Computed values

According to MS-B86bl, Sc2ZrMg (No. 47) (remark: doubtful: the average over energy may be far from the value at the Fermi level itself, and can even change the other way) has a density of states N(E) averaged over approximately EF ± 0.2 eV of 1.542 states/eV per atom.
At the PET-OMAD-S (machine-learned potential) level, Sr2PdPtPb6 (No. 38) (on the lattice of Sr2PdPtSn6) shows a lowest zone-centre optic mode frequency (negative when imaginary) of -29.45 cm^-1.
According to GGA-PBEsol, Fr2LuAgBr6 (Fm-3m) (+0.75% uniaxial strain along [110]) has a computed smallest direct gap of 3.309 eV.
According to r2SCAN+rVV10, ordered Zr0.5Hf1.5AlC (No. 156) has a density of states N(E) averaged over approximately EF ± 0.2 eV of 0.292 states/eV per atom.